Crystal	System	Functional	Remark	Arrhenius parameter Ea for the rate constant from the adsorbed state at 250 °C [eV]	log10 of the prefactor of the reaction from the adsorbed state in s⁻¹ at 250 °C	Base-10 logarithm of the unimolecular rate constant from the adsorbed state in s⁻¹ at 250 °C	log10 of the reverse rate constant in s⁻¹ at 250 °C	Decadic logarithm of the reaction probability per incident molecule at 250 °C
clean molybdenum (110) surface	reaction Ru(tmm)(CO)3 → C7H5O3Ru* + H* (by C-H scission; Ru(tmm)(CO)3 = tricarbonyl(trimethylenemethane)ruthenium) at a full inhibitor layer of ethanol (bound by EtOH → C2H5O* + ½ H2; 5.9 per nm²), less one molecule per cell,, supercell area 1.54 nm², p_gas = 10 Pa	transition-state theory on r2SCAN+rVV10	not checked against measurements; a lower path may exist; from a constrained structure, not a true saddle; the inhibitors move aside, over an unknown barrier; the reference layer relaxed to a lower form; the top may be a constrained point on the way into the layer; with estimated vibrations	0.96	14.0	4.8	1.4	-10.0